First-principles data

compound & symmetry & functional & result \\
\hline
monoclinic Fr$_2$Cd$_2$Te$_2$S & C2/m, monoclinic & HSE & calculated smallest direct gap 2.31 eV; calculated E$_g$ (with SOC) 2.10 eV; calculated direct gap E$_g$,dir with spin-orbit coupling included 2.10 eV \\
RbK2NaCl4 & Cmcm & HSE & calculated smallest direct gap 6.10 eV; calculated E$_g$ (with SOC) 6.08 eV \\
orthorhombic CdHF & Fmmm, orthorhombic & HSE & calculated smallest direct gap 0.96 eV; calculated E$_g$ (with SOC) 0.96 eV \\
monoclinic thallium magnesium uranium selenide (Tl$_2$MgU$_2$Se$_6$) & C2/m, monoclinic & HSE & calculated smallest direct gap 2.03 eV \\
triclinic Cu$_2$InAlSe$_2$S$_2$ & P1, triclinic & HSE & calculated smallest direct gap 1.73 eV; calculated E$_g$ (with SOC) 1.72 eV \\
tetragonal barium actinium platinum oxide (BaAc$_2$PtO$_5$) & P4/mbm, tetragonal & r²SCAN & calculated smallest direct gap 3.10 eV; calculated E$_g$ (with SOC) 2.54 eV \\
TlBaUBr6 & P-31c & HSE & calculated smallest direct gap 2.96 eV \\
monoclinic lead vanadium oxide (Pb$_2$V$_3$O$_9$) & Cc, monoclinic & HSE & calculated smallest direct gap 2.97 eV; calculated E$_g$ (with SOC) 2.95 eV \\